Computed values

PET-OMat-S (machine-learned potential) gives LaZn4Ga2 (P2/m) a volume of 18.6 Å³ per atom.
vdW-DF gives a neutral Pb-on-Li antisite defect in β-LiPb (32 atoms per supercell) a density of states within about 0.4 eV of the Fermi level of 0.372 states/eV per atom.
DFT (PBEsol) gives Ge substituting for Cu in SrCuO2 (Cmcm) (1 in 8) a lattice constant a of 3.546 Å, a lattice constant b of 15.94 Å, a lattice constant c of 4.009 Å, a mean distance from the doped site to its 4 nearest neighbours of 1.858 Å and a change in volume per atom of 1.033 %.
DFT (PBEsol) gives GaAl2B2N5(010) surface (Imm2) (film thickness 21.4 Å) an ionization potential of 4.24 eV.
DFT (r2SCAN) gives SrLu2F8 (C2/m) a hole mass (harmonic mean over directions) of 4.078 m_e and a median energy of the optical transitions of 13.30 eV.
hybrid DFT (HSE06) predicts that substitutional N on the Se site (site 4 of 5) in a sheet of ordered PtS0.75Se1.25 (6.67% N doping) has a calculated widest gap near the Fermi level of 1.287 eV and a calculated gap between filled and empty levels of 0.000 eV.
DFT (r2SCAN) predicts that Li substituting for In in delafossite AgInO2 (R-3m) (1 in 7) has a substitution energy of 2.60 eV.
DFT (PBEsol) predicts that a neutral Pd monovacancy in Ba2Pd6SiAs (R-3m) (30 atoms per supercell) has a density of states within about 0.4 eV of the Fermi level of 0.367 states/eV per atom.
optB88-vdW predicts that Sc2HfIr2(11-20) surface (P-3m1) (film thickness 6.7 Å) (remark: doubtful: it includes the strain energy of another functional's geometry) has a surface energy of 1.83 J/m².
DFT (r2SCAN) gives InGaZnO4 (R3m) a lattice constant a of 3.311 Å and a lattice constant c of 25.76 Å.
hybrid DFT (HSE06) gives ordered AgAlTe0.5Se1.5 (Fmm2) a mean distance from Te to its 4 nearest neighbours of 2.700 Å.
DFT (PBEsol) gives Co3Ag(11-20) surface (P-6m2) (film thickness 6.4 Å) a net magnetic moment of 1.29 μB per atom.
DFT (PBEsol) gives LaIrCoP2 (I-4m2) a formation energy of -1.02 eV per atom.
DFT (PBEsol) predicts that P substituting for Sb in a sheet of GeSbTe3 (1 in 8) has a density of states within about 0.4 eV of the Fermi level of 0.454 states/eV per atom.
BEEF-vdW predicts that CaLaIrCu (Amm2) (remark: doubtful: it includes the strain energy of another functional's geometry) has a formation energy of -0.45 eV per atom.
DFT (PBEsol) gives a neutral Ni vacancy in Li2NiO6I (R3) (40-atom cell) a density of states within about 0.4 eV of the Fermi level of 0.301 states/eV per atom, a net spin moment of the cell of 0.000 μB and a largest spin moment on one atom of 0.000 μB.
MACE-MPA-0 (machine-learned potential) gives TiMn2Ga3 (Cmmm) a bulk modulus of 111 GPa.
DFT (PBEsol) predicts that AgSnBi(100) surface (I4mm) (film thickness 5.0 Å) (remark: doubtful) has a density of states within about 0.2 eV of the Fermi level of 0.393 states/eV per atom.
DFT (PBEsol) gives substitutional N on the O site (6-fold site) in low-temperature orthorhombic La2CuO4 (on 1 of 16 sublattice sites) a density of states within about 0.4 eV of the Fermi level of 0.222 states/eV per atom.
hybrid DFT (HSE06) gives substitutional Sr on the Cs site in CsCaHF2 (P4/mmm) (on 1 of 8 sublattice sites) (remark: doubtful: the moment doesn't fit the electron count, so bands are partly filled on this k-mesh) a calculated widest gap near the Fermi level of 4.761 eV, a calculated gap between filled and empty levels of 0.000 eV, a net spin moment of the cell of 0.750 μB and a largest spin moment on one atom of 0.040 μB.
PET-OMat-S (machine-learned potential) predicts that BaSrCoVO6 (F-43m) has a bulk modulus of 98 GPa.
DFT (r2SCAN) predicts that RhCo2Ni(100) surface (I4/mmm) (film thickness 3.6 Å) has a work function of 4.67 eV.
hybrid DFT (HSE06) predicts that substitutional Ca on the Sr site in SrPd2Al (R-3m) (on 1 of 8 sublattice sites) (remark: doubtful: it includes the strain energy of another functional's geometry) has a substitution energy of 0.02 eV.
DFT (r2SCAN) gives Ca3Mg3In2 (P-62m) a lattice constant a of 7.985 Å and a lattice constant c of 4.272 Å.